| Compound | System | Method | Remark | Result |
|---|---|---|---|---|
| isolated Co adatom on Ta(110) with 0.25 ML of Co substituted into the surface layer | - | transition-state theory on PBEsol | not checked against measurements; a lower route may have been missed; it's partly embedded in the top layer; functionals disagree on its spin; the added element's arrangement is assumed; the prefactor is assumed, and may be tenfold off; only a scale, as the barrier is under 3 kT | rate per path of exchange with a surface atom (25 °C) 1.6e+12 s⁻¹; rate per path of exchange with a surface atom (100 °C) 2e+12 s⁻¹; rate per path of exchange with a surface atom (250 °C) 2.7e+12 s⁻¹; rate per path of exchange with a surface atom (400 °C) 3.2e+12 s⁻¹ |
| α-cristobalite SiO2(101) at a hydroxyl coverage of 4.9 nm⁻² (one OH per silanol Si) | reaction O-H* + BCl3 + H2O → O-BCl2* + HCl + H2O (first ligand exchange), lateral cell size 1.63 nm² | r2SCAN+rVV10 | - | computed gap of the thin slab with its surface states (before the step) 6.71 eV; computed gap of the thin slab with its surface states (after the step, with any gaseous product gone) 6.63 eV |
| aqueous-phase hydrolysis of the Zn-Te linkage by water in the Zn(OH)(H2O)2-TeH cluster representing ZnTe | hydrolysis in pure H₂O, 3 explicit waters in addition to the reactants | ωB97M-V/SMD//B3LYP-D4 | this method missed its lab check; the change with temperature is unreliable; the vibrations don't confirm a saddle; the metal has fewer neighbors than in many solids, so may react far more easily than its film; the metal may hold too few waters; ωB97M-V's barriers on metals are below measured ones | Gibbs energy barrier at 80 °C (largest rise from the reactants or any minimum reached first) 54.1 kJ/mol; log10 of the Eyring rate per bond in s⁻¹ (80 °C, in pure water) 4.9; Gibbs energy barrier at 160 °C (largest rise from the reactants or any minimum reached first) 70.1 kJ/mol; log10 of the Eyring rate per bond in s⁻¹ (160 °C, in pure water) 4.5 |
| gaseous AlCl2(iPr-amd) | name: dichloro(N,N'-diisopropylacetamidinato)aluminium | ωB97X-D3(BJ) | - | zero-point energy 6.817 eV |